Computed values

According to r²SCAN+rVV10, the (010) surface of Fe₃CoNi₆ (P2₁/m, no. 11) (8.0 Å thick) has a net magnetization of 1.53 μB/atom.
At the DFT-HSE06 level, the (010) surface of PbSnSSe (Cm) (6.3 Å film) shows a computed bandgap energy of 0.87 eV.
At the DFT-PBEsol level, the (001) surface of SrCo₄Ge₆ (I4̄2m, no. 121) (12.8 Å thick) shows an electronic DOS in a window of about ±0.2 eV centered on the Fermi energy of 0.526 states/eV per atom.
According to r²SCAN+rVV10, Al-site Hg in InAlTe₃ (R3m, no. 160) (sublattice concentration 1/7) has a unit-cell parameter a of 4.195 angstrom, a unit-cell parameter c of 29.96 angstrom, a doped-site bond distance d_avg, averaged over the 6 nearest neighbours of 3.332 angstrom and a relative variation of the volume per atom of 4.750 %.
At the DFT-r2SCAN level, Ag-site Zn in Co₂AgAl (P6̄m2, no. 187) (sublattice concentration 1/9) (remark: doubtful) shows a spin polarization ratio near the Fermi energy of -38.36 %, a net magnetic moment of the simulation cell (spin only) of 24.73 μB and a maximum local spin moment of 1.508 μB.
At the PET-OMat-S (machine-learned potential) level, Zn-site Cd in ZnTiNb₂O₈ (P2, no. 3) (sublattice concentration 1/4) shows a ΔE_sub of 0.64 eV.
According to rev-vdW-DF2, the (010) surface of CdSbO₂Cl (P2₁/m, no. 11) (12.0 Å thick) has an ionisation energy of 6.12 eV.
According to HISS+SOC, BaSi₆ (Cmcm, no. 63) has an electronic DOS in a window of about ±0.4 eV centered on the Fermi energy of 0.225 states/eV per atom.
According to DFT-HSE06, a neutral Se interstitial in AgInSe2O8 (C2/m) (36-atom cell) has a computed largest eigenvalue gap in the neighborhood of the Fermi level of 2.700 eV and a computed energy of the lowest unoccupied state relative to the highest occupied state of 2.700 eV.
According to HISS, the (101) surface of Mg₄GaSn (P4/mmm, no. 123) (7.6 Å thick) has a computed bandgap energy of 0.00 eV.
According to r²SCAN+SOC, As-site P in Ta₄InC₂As (P6̄m2, no. 187) (sublattice concentration 1/4) has an electronic DOS in a window of about ±0.4 eV centered on the Fermi energy of 0.359 states/eV per atom.
At the evGW0@r²SCAN level, O-site P (site 1 of 3) in Al₂O₃ (P2₁/c, no. 14) (4.17% P-doped) (remark: doubtful) shows a computed largest eigenvalue gap in the neighborhood of the Fermi level of 2.153 eV. Experiment gives undoped Al2O3 (phase not stated) a band gap of 8.8 eV.